ordered Ga2Sb0.5P1.5As (Cm) by DFT-PBEsol -> volume 22.7 Å³ per atom
Mo2WTaP4 (Pmm2), (001) biaxial strain, ε = +1.6% by DFT-PBE -> volume 15.2 Å³ per atom
CoFeMn2 (Pmm2), uniaxially strained by +1% along [001] by DFT-PBE (remark: doubtful) -> volume 10.5 Å³ per atom
CuLi2S2 (P-4m2), P-4m2 chemical order, 33% hetero-pairs by PET-OMAD-S (machine-learned potential) -> volume 15.7 Å³ per atom